{"formula": "(0 1 0) Li2AgCl3 surface", "sg": "Immm", "case": "13.1 Å film", "xc": "HSE06", "electron affinity (EA) [eV]": 2.2}
{"formula": "W", "sg": "Im-3m", "case": "(111) surface, 4.6 Å film", "experimental value": "work function = 4.49 eV (bcc, (111) face, mean of 11 values, field emission)", "xc": "RPBE", "remark": "doubtful", "work function φ [eV]": 3.8}
{"formula": "GeBi2Te4", "sg": "R3m", "case": "sheet, 1 layer", "xc": "RPBE", "remark": "doubtful: it includes the strain energy of another functional's geometry", "formation energy per atom [eV atom⁻¹]": -0.2}
{"formula": "MoCrB2", "sg": "I41md", "case": "(110) surface, 6.4 Å film", "xc": "PBE", "remark": "doubtful", "mean NN distance [Å]": 1.964, "film thickness (nucleus to nucleus) [Å]": 5.298, "shortest interatomic distance d_min [Å]": 1.731}
{"formula": "MoSeTe", "sg": "P6_3mc", "case": "isolated sheet, 5 layers", "xc": "PBE+D3(BJ)", "remark": "doubtful", "work function φ [eV]": 5.4}
{"formula": "Al2PAs", "sg": "P3m1", "case": "substitutional Sn on the As site (Sn_As), 1 in 9", "xc": "rSCAN", "theoretical widest DOS gap near the Fermi level EF [eV]": 1.388, "theoretical HOMO-LUMO energy gap ΔEHL [eV]": 0.000}
{"formula": "(11-20) In5P4As surface", "sg": "R3m", "case": "8.5 Å film", "xc": "r2SCAN", "surface energy γ [J/m^2]": 0.7}
{"formula": "orthorhombic PdS2", "sg": "Pbca", "case": "sheet, 1 layer", "xc": "r2SCAN", "electron affinity (EA) [eV]": 4.3}
{"formula": "B2 MgAu", "sg": "Pm-3m", "xc": "r2SCAN", "B0 [GPa]": 93}
{"formula": "WMoO6", "sg": "Pmn21", "case": "sheet, 2 layers", "xc": "rev-vdW-DF2", "electron affinity (EA) [eV]": 7.8}
{"formula": "Na4ZnCdS4", "sg": "I222", "case": "(001) surface, 21.8 Å film", "xc": "HSE06@PBE", "theoretical minimum direct band gap [eV]": 3.096}
{"formula": "(10-10) BaTaS3 surface", "sg": "P6_3/mmc", "case": "11.7 Å film", "xc": "PBEsol", "surface energy γ [J/m^2]": 0.3}
{"formula": "rubidium borohydride", "case": "film with its surfaces parallel to the (001) planes, about 10 Å thick (on the ordered crystal's own axes), with F for the outermost H", "xc": "revPBE", "electron affinity (EA) [eV]": 0.9}
{"formula": "Mn", "sg": "Fm-3m", "case": "neutral Mn interstitial, 27-atom cell, from the pure elements", "xc": "SevenNet-l3i5 (machine-learned potential)", "ΔEf [eV]": 3.9}
{"formula": "(0 1 0) SiGeO4 surface", "sg": "Cmmm", "case": "6.2 Å film", "xc": "PBEsol", "theoretical Eg [eV]": 2.3}
{"formula": "In3Ga2As5", "sg": "Cm", "xc": "PBE", "B0 [GPa]": 52}
{"formula": "Al4AsP3", "sg": "P-43m", "xc": "PBEsol+D3", "hole conductivity effective mass (directional harmonic mean) [m0]": 0.307, "energy relative to the composition-weighted average of AlAs and AlP in their F-43m forms [meV per atom]": 5.109}
{"formula": "beryllium telluride", "sg": "F-43m", "xc": "LDA", "average volume per atom [Å^3/atom]": 22}
{"formula": "Zn2SSe", "sg": "R3m", "case": "(11-20) surface, 5.8 Å film", "xc": "HSE06@PBE", "electron affinity (EA) [eV]": 3.4}
{"formula": "Ga2AlP3", "sg": "P3m1", "case": "(11-20) surface, 3.9 Å film", "xc": "PBE", "remark": "doubtful: it includes the strain energy of another functional's geometry", "surface energy γ [J/m^2]": 0.6}
{"formula": "FeSi-type PtAl", "xc": "PBE", "average volume per atom [Å^3/atom]": 15}
{"formula": "TiHfCN", "sg": "R3m", "xc": "LDA", "electronic density of states near the Fermi level (within about 0.4 eV) [states/eV per atom]": 0.291}
{"formula": "(1 1 0) Pb4TeSSe2 surface", "sg": "P4mm", "case": "12.3 Å film", "xc": "r2SCAN", "remark": "doubtful: it includes the strain energy of another functional's geometry", "surface energy γ [J/m^2]": 0.2}
{"formula": "HZO", "sg": "Pban", "case": "substitutional Y on the Hf site (Y_Hf), 1 in 4", "xc": "r2SCAN", "M_tot per cell [Bohr magnetons]": 1, "highest spin moment of any atom [Bohr magnetons]": 0.072}